DFT results

## titanium diboride [P6/mmm, hexagonal], lithium impurity atoms dissolved, rich limits set by the pure elements or spontaneous vacancies, ignoring other compounds
optB86b-vdW on r²SCAN geometries results
remark: the same calculation in r2SCAN missed its lab check; may not be converged with the cell's size; this route is in doubt
equilibrium activation energy of diffusion by Ti vacancies, from its most stable site (Ti-rich): 10.60 eV
equilibrium activation energy of diffusion by Ti vacancies, from its most stable site (B-rich): 7.31 eV

## W(110) without adsorbates, one impact of a neutral 50 eV Ar atom, incident at 55° from the normal, on a line that passes 1.26 Å from W at the top and 1.01 Å from W at the top, slab at 0 K, depths below the host's highest atom, negative above it
r²SCAN molecular dynamics results
remark: one trajectory, not a mean
kinetic energy of the projectile (at 0.8 fs): 50.02 eV
kinetic energy of the projectile (at 5 fs): 49.99 eV
kinetic energy of the projectile (at 9.2 fs): 49.95 eV
kinetic energy of the projectile (at 13.4 fs): 49.83 eV
kinetic energy of the projectile (at 17.6 fs): 49.47 eV
kinetic energy of the projectile (at 21.8 fs): 48.69 eV

## surface reaction cyclo[CH(SiCl)CHCHCHCH]* -> cyclo[CH(Si)CHCHCHCH]* + Cl* on mixed Ni–Si-terminated NiSi(010) (cell setting with b < a < c)
harmonic transition-state theory on rev-vdW-DF2 results
remark: this method missed its lab check on barriers
log10 of the backward rate constant in s⁻¹ (300 °C, per site at unit coverages): 9.2

## SiH3N(CH3)2* dissociation into SiH2N(CH3)2* and H* on Si-terminated Mo3Si(110) with 14.8 preadsorbed F atoms per nm², 1.35 nm² cell
r²SCAN+rVV10//rev-vdW-DF2 results
remark: the same calculation in rev-vdW-DF2 missed its lab check on clean surfaces' barriers; the surface itself rearranges; the layer rearranges into a lower form than its reference; an adsorbed state may be short-lived; it may split as it lands; counts from the reactant's rearranged layer; the top may be too high, as its layer is in a higher form than the reactant's; may include a further rebuilding of the surface; the saddle is mainly another motion than the bond's breaking
activation barrier from the adsorbed reactant: 0.79 eV

## the aqueous cleavage of the Si-Si bond of SiH3-SiH3 (a cluster model of silicon) by F⁻, no further explicit waters, etchant at 1 mol/L, associative path
ωB97M-V/C-PCM//B3LYP-D4 results
remark: this method missed its lab check; no saddle was found, so a constrained structure stands in for it; in ωB97M-V/SMD it lies below a neighboring minimum, so is no barrier from that side; with so few waters the separated reactants lie too high, so the etchant seems too reactive
Gibbs energy of the second transition state relative to the separated reactants (Si-Si breaks, 25 °C): 4.6 kJ/mol

## reaction Co(iPr-amd)2* + H* → Co(iPr-amd)* + HiPr-amd* on Si-terminated CoSi2(111), HiPr-amd: N,N'-diisopropylacetamidine, iPr-amd: N,N'-diisopropylacetamidinate
rev-vdW-DF2 results
remark: this method missed its lab check; the saddle is only one stage's, and another may be higher; DFT didn't follow the whole path
activation barrier from the separately adsorbed reactants: 1.05 eV

## V_O defect in the interface region of SiO2 on Si(110), 3.4 Å into the amorphous SiO2 from interface 2, at a site bonded to 2 Si
HISS results
remark: one site in one model; the carrier is trapped on other atoms nearby; its rebonding leaves an atom further out short of a bond; the same calculation in HSE06 missed its lab check
effective correlation energy U (charge +1): -1.06 eV

## a-Ga-Zn-O (cation ratio Ga:Zn = 1:2), O atom (bonded to 2 Ga and 1 Zn; 3.94 Å from the defect) at an O vacancy (charge +2; the missing O was bonded to 1 Ga and 3 Zn; nearest metals Zn at 2.3 Å, Zn at 2.8 Å, Zn at 3.3 Å, Zn at 3.3 Å and Zn at 3.6 Å)
HSE06 on r²SCAN geometries results
remark: such values missed their lab check; a learned potential made the glass; includes a lasting rearrangement of the glass
quadrupole coupling C_Q of ¹⁷O: 4.81 MHz